Computed values

According to DD-PBE0 on HSE06 geometries, S on Si's site next to Sb on Si's site in diamond cubic Si (Fd-3m) (charge 0, spin 1/2, about C3v symmetry) (remark: the cell is far too small for this state) has an integrated spin density summed over all S sites of 0.03 electrons, an integrated spin density summed over all Sb sites of 0.01 electrons and an integrated spin density summed over all Si sites of 0.96 electrons.